Simulation summary

| formula | space group | method | result |
|---|---|---|---|
| B2O6S | No. 72 | r²SCAN | electronic part of the relative permittivity (εel) 2.74 |
| Cs2PoSSe | No. 9 | r²SCAN | electronic part of the relative permittivity (εel) 6.38; min ω_opt(Γ) 35 cm⁻¹; maximum phonon frequency ω_max at Γ (with NAC) 298 cm⁻¹; average frequency of the IR-active modes 62 cm⁻¹ |
| AlMgO4Sc | No. 160 | r²SCAN | electronic part of the relative permittivity (εel) 3.41; lowest optical phonon frequency 147 cm⁻¹; maximum phonon frequency ω_max at Γ (with NAC) 811 cm⁻¹; 1/ε∞ − 1/ε_0 0.209 |
| AgLuTe2 | No. 156 | r²SCAN | electronic part of the relative permittivity (εel) 8.74 |
| I2S | No. 102 | r²SCAN | electronic part of the relative permittivity (εel) 8.13; min ω_opt(Γ) 28 cm⁻¹; maximum phonon frequency ω_max at Γ (with NAC) 276 cm⁻¹; average frequency of the IR-active modes 28 cm⁻¹ |
| Be2F8LiNa3 | No. 15 | GGA-PBEsol | electronic part of the relative permittivity (εel) 1.92; min ω_opt(Γ) 56 cm⁻¹; maximum phonon frequency ω_max at Γ (with NAC) 958 cm⁻¹; 1/ε∞ − 1/ε_0 0.412 |
| Cl6LaSnTl | No. 143 | r²SCAN | electronic part of the relative permittivity (εel) 4.36 |
| CaO2 | No. 62 | HSE | electronic part of the relative permittivity (εel) 2.97; min ω_opt(Γ) 29 cm⁻¹; maximum phonon frequency ω_max at Γ (with NAC) 960 cm⁻¹ |
| monoclinic AgCNS | - | r²SCAN | electronic part of the relative permittivity (εel) 4.41; min ω_opt(Γ) 24 cm⁻¹; maximum phonon frequency ω_max at Γ (with NAC) 2196 cm⁻¹ |
| O24Pr4Rh7Sc5 | No. 4 | r²SCAN | electronic part of the relative permittivity (εel) 7.95; largest principal Born effective charge of Sc 6.04 e; largest principal refractive index 2.93 |
| monoclinic AlNbO4 | - | r²SCAN | electronic part of the relative permittivity (εel) 3.83; min ω_opt(Γ) 134 cm⁻¹; maximum phonon frequency ω_max at Γ (with NAC) 1037 cm⁻¹; average frequency of the IR-active modes 351 cm⁻¹ |
| F20GaLu3Zr2 | No. 1 | r²SCAN | electronic part of the relative permittivity (εel) 2.12; min ω_opt(Γ) 34 cm⁻¹; maximum phonon frequency ω_max at Γ (with NAC) 624 cm⁻¹ |